With r2SCAN+rVV10, we obtain for SrP<sub>15</sub> (space group P-1, #2) a density of electronic states at ε<sub>F</sub> of 0.30 per eV per atom. With r2SCAN meta-GGA, we obtain for Ru<sub>4</sub>Rh<sub>7</sub>Pt (space group P-1, #2) a density of electronic states at ε<sub>F</sub> of 1.14 per eV per atom. With r2SCAN meta-GGA, we obtain for Ca2AgAu7 (space group P-4m2) a density of electronic states at ε<sub>F</sub> of 0.40 per eV per atom. Calculations on Y<sub>6</sub>Ir<sub>5</sub>Ga<sub>7</sub> (space group P6<sub>3</sub>/mcm, #193) with r2SCAN meta-GGA yield a density of electronic states at ε<sub>F</sub> of 0.49 per eV per atom. Calculations on LiTeI<sub>4</sub> (space group Cccm, #66) with r2SCAN+rVV10 yield a density of electronic states at ε<sub>F</sub> of 0.15 per eV per atom. Calculations on Zr<sub>3</sub>Ru<sub>5</sub>B<sub>2</sub> (space group P4/mbm, #127) with r2SCAN meta-GGA yield a density of electronic states at ε<sub>F</sub> of 0.52 per eV per atom. With r2SCAN meta-GGA, we obtain for Zr<sub>6</sub>MoIr<sub>5</sub> (space group Cmmm, #65) a density of electronic states at ε<sub>F</sub> of 0.55 per eV per atom. Calculations on Cd2SnSiAs4 (space group I-42m) with r2SCAN+rVV10 yield a density of electronic states at ε<sub>F</sub> of 0.015 per eV per atom. Calculations on UFeAs (space group C2/m, #12) with r2SCAN meta-GGA yield a density of electronic states at ε<sub>F</sub> of 0.074 per eV per atom. Calculations on CaRh<sub>3</sub>GaSi (space group P-6m2, #187) with r2SCAN meta-GGA yield a density of electronic states at ε<sub>F</sub> of 0.43 per eV per atom. Calculations on HfMoCo<sub>4</sub> (space group F-43m, #216) with r2SCAN meta-GGA yield a density of electronic states at ε<sub>F</sub> of 0.91 per eV per atom. Calculations on La<sub>2</sub>NiGa<sub>2</sub> (space group C2/m, #12) with r2SCAN meta-GGA yield a density of electronic states at ε<sub>F</sub> of 0.76 per eV per atom. With r2SCAN+rVV10, we obtain for BaSb3 (space group C2/m) a density of electronic states at ε<sub>F</sub> of 0.12 per eV per atom. With r2SCAN meta-GGA, we obtain for CeCm<sub>4</sub>N<sub>5</sub> (space group R-3m, #166) a density of electronic states at ε<sub>F</sub> of 0.20 per eV per atom. With r2SCAN meta-GGA, we obtain for Y<sub>5</sub>Zn<sub>2</sub>Te (space group I4/mcm, #140) a density of electronic states at ε<sub>F</sub> of 0.64 per eV per atom. Calculations on La2Pd4Au2Ge (space group I4/mmm) with r2SCAN meta-GGA yield a density of electronic states at ε<sub>F</sub> of 0.39 per eV per atom. With r2SCAN meta-GGA, we obtain for Cu<sub>7</sub>Ga (space group Fm-3m, #225) a density of electronic states at ε<sub>F</sub> of 0.25 per eV per atom. With r2SCAN meta-GGA, we obtain for ordered Ta<sub>0.7</sub>Nb<sub>0.3</sub> (space group P2<sub>1</sub>/m, #11) a density of electronic states at ε<sub>F</sub> of 1.24 per eV per atom. Calculations on SrAg<sub>2</sub>Au<sub>4</sub> (space group I4/mmm, #139) with r2SCAN meta-GGA yield a density of electronic states at ε<sub>F</sub> of 0.33 per eV per atom. Calculations on Sc<sub>2</sub>CoNi<sub>3</sub>Si<sub>4</sub> (space group P-4m2, #115) with r2SCAN meta-GGA yield a density of electronic states at ε<sub>F</sub> of 0.43 per eV per atom. Calculations on K<sub>2</sub>RuOs<sub>3</sub>O<sub>12</sub> (space group C2, #5) with r2SCAN meta-GGA yield a density of electronic states at ε<sub>F</sub> of 0.26 per eV per atom. With r2SCAN meta-GGA, we obtain for LaRu<sub>2</sub>Sb<sub>2</sub> (space group P4/nmm, #129) a density of electronic states at ε<sub>F</sub> of 0.60 per eV per atom. Calculations on Ca<sub>2</sub>FeAlPO<sub>3</sub> (space group P4/nmm, #129) with r2SCAN meta-GGA yield a density of electronic states at ε<sub>F</sub> of 0.014 per eV per atom. Calculations on BaGaAsF (space group P4/nmm, #129) with r2SCAN meta-GGA yield a density of electronic states at ε<sub>F</sub> of 0.16 per eV per atom.